DFT results

SrScPt2Ga in I-4m2 by r²SCAN → 400–700 nm absorption cross section per volume of a sphere in water in the small-particle limit 19 μm²/μm³, 700–1350 nm absorption cross section per volume of a sphere in water in the small-particle limit 8.7 μm²/μm³
Y3CuAu2 in P-3m1 by r²SCAN → 400–700 nm absorption cross section per volume of a sphere in water in the small-particle limit 30 μm²/μm³, 700–1350 nm absorption cross section per volume of a sphere in water in the small-particle limit 6.4 μm²/μm³
HfCoRuGa in F-43m by r²SCAN → 400–700 nm absorption cross section per volume of a sphere in water in the small-particle limit 11 μm²/μm³, 700–1350 nm absorption cross section per volume of a sphere in water in the small-particle limit 3.2 μm²/μm³
TlNiAtO6 in P312 by r2SCAN+U → 400–700 nm absorption cross section per volume of a sphere in water in the small-particle limit 9.4 μm²/μm³, 700–1350 nm absorption cross section per volume of a sphere in water in the small-particle limit 3.3 μm²/μm³
Sr2AlSn3 in Cm by r²SCAN → 400–700 nm absorption cross section per volume of a sphere in water in the small-particle limit 13 μm²/μm³, 700–1350 nm absorption cross section per volume of a sphere in water in the small-particle limit 5.5 μm²/μm³
PaRuGa2 in P21/m by r²SCAN → 400–700 nm absorption cross section per volume of a sphere in water in the small-particle limit 10 μm²/μm³, 700–1350 nm absorption cross section per volume of a sphere in water in the small-particle limit 3.9 μm²/μm³
Y2AgSi in Amm2 by r²SCAN → 400–700 nm absorption cross section per volume of a sphere in water in the small-particle limit 22 μm²/μm³, 700–1350 nm absorption cross section per volume of a sphere in water in the small-particle limit 6.7 μm²/μm³
Sc6SbAs3S2 in C2/m by r²SCAN → 400–700 nm absorption cross section per volume of a sphere in water in the small-particle limit 13 μm²/μm³, 700–1350 nm absorption cross section per volume of a sphere in water in the small-particle limit 11 μm²/μm³